DFT results

the gas-phase ligand exchange Al(CH3)2Cl + SiH(CH3)3 → AlH(CH3)2 + SiCl(CH3)3 by ωB97X-D3(BJ) → newly formed Al–H bond distance in product 1 1.59 Å, Mayer bond order of the new Al-H bond in the first product 0.94, Al Hirshfeld charge (first product) 0.55 e, Si-Cl bond length in the second product (bond formed by the reaction) 2.08 Å, Mayer bond order of the new Si-Cl bond in the second product 1.09, Hirshfeld partial charge q(Si) in the second product 0.39 e